DFT results

With TASK, we obtain for an O vacancy near the SiO2/4H-SiC interface on the polar basal-plane faces (in a-SiO2 2.6 Å from interface 1, the Si-face 4H-SiC(0001)/a-SiO2 interface) (remark: one site in one model; one charge is only metastable; the carrier is trapped on other atoms nearby; the same calculation in HSE06 missed its lab check) a (+1/0) charge transition level above the VBM of 4H-SiC of -0.26 eV.